| Compound | Symmetry | Case | Theory | Computed band gap [eV] |
|---|---|---|---|---|
| PdPtRhCr | P4mm, No. 99 | +1.5% biaxial strain in the (100) plane | DFT (r2SCAN) | 0.00 |
| Pt<sub>5</sub>ScSb | P4/mmm, No. 123 | +3.6% uniaxial strain along [100] | HISS+SOC | 0.00 |
| Al<sub>4</sub>Ga<sub>4</sub>P<sub>5</sub>As<sub>3</sub> | Pmm2, No. 25 | at 4 GPa | hybrid DFT (HSE06) | 2.02 |
| TaF<sub>4</sub> | I4/mmm, No. 139 | - | HISS+SOC | 0.00 |